Simulation summary

1. tetragonal CsRbAu2S4 (P4/m): r²SCAN+rVV10 ΔE_mix vs. P4/mbm RbAuS2 and P4/mbm CsAuS2 1.549 meV atom⁻¹